DFT results

(10-11)-oriented ThPt4Si surface (P6/mmm, hexagonal); PBEsol; WF 4.3 eV
CdZnSiTe4 (I-4, tetragonal); TASK; calculated energy difference ΔEg between the smallest direct and fundamental band gaps in TASK 0.15 eV